[rev-vdW-DF2] NbFeSn2O6 [Pmm2, #25], uniaxial strain ε = +0.8% along [010]: lattice constant a = 3.822 Å, lattice constant b = 7.858 Å, lattice constant c = 4.593 Å, density = 5.803 g/cm³, mean distance to the nearest neighbour = 1.965 Å, shortest distance from Sn to its first shell of neighbours = 2.213 Å
[DFT (PBE)] NiPd2PtSi4 [Pm, #6], -1.6% (001) biaxial strain: longest distance from Si to its first shell of neighbours = 2.831 Å, strain normal to the (001) plane = 1.639 %